NbW4Si3C8 in P3m1, no. 156 was studied in r2SCAN, where its D_calc equals 8.675 g/cm^3, its ⟨dNN⟩ equals 1.958 Å, its a-axis lattice constant equals 3.136 Å, its length of lattice vector c equals 22.66 Å and its average of the 4 shortest interatomic distances from the Nb site equals 2.077 Å.

Within r2SCAN+D3(BJ), Zn3SiS2F6 in P-3m1, no. 164 is found to have an atomic volume of 15.6 Å3/atom.